Simulation summary

At the r2SCAN+rVV10 with HSE06 band edges level, a P3m1 CuScS2(11-20)/P63/mmc boron nitride (0001) junction shows a VBO (CuScS2 relative to BN) of 1.80 eV and a CBO (CuScS2 relative to BN) of -1.86 eV. At the r2SCAN+rVV10 level, C2/c zirconium molybdate (001)/Fd-3m silicon(100) shows an ideal work of separation (W_sep) of 1.45 J m⁻², a smallest cross-interface atomic separation of 1.67 angstrom and an interfacial dipole shift of 0.213 eV. At the r2SCAN+rVV10 with HSE06 band edges level, I4/mcm Ir3Si(001) on Cmce Bi2TeO6(010) (remark: this method failed a lab check: a barrier's change between two metals on one substrate) shows an n-type barrier height of 0.191 eV and a p-type barrier height of 2.77 eV. At the r2SCAN+rVV10 with HSE06 band edges level, Pnnm ruthenium diantimonide (101) covered by C2/m Nb2Se(001) (remark: this method failed a lab check: a barrier's change between two metals on one substrate) shows an n-type barrier height of 0.245 eV and a p-type barrier height of 0.277 eV. At the r2SCAN+rVV10 with HSE06 band edges level, a Fd-3m silicon(110)/C2/m SrBi2O4(100) junction shows a VBO (Si relative to SrBi2O4) of 1.94 eV and a CBO (Si relative to SrBi2O4) of -0.473 eV. According to r2SCAN+rVV10, Fm-3m holmium monotelluride (100)/Pm-3m Na3OCl(100) has a smallest cross-interface atomic separation of 2.13 angstrom and an interfacial dipole shift of 1.74 eV. According to r2SCAN+rVV10, Fm-3m Al(111) on Fm-3m Pt(111), fit 2 has an ideal work of separation (W_sep) of 4.64 J m⁻², a smallest cross-interface atomic separation of 2.36 angstrom and a work function of Al minus that of Pt of -1.79 eV. At the r2SCAN+rVV10 level, Fddd titanium disilicide (010)/P212121 barium germanate (001) shows a smallest cross-interface atomic separation of 1.83 angstrom and an interfacial dipole shift of 2.55 eV.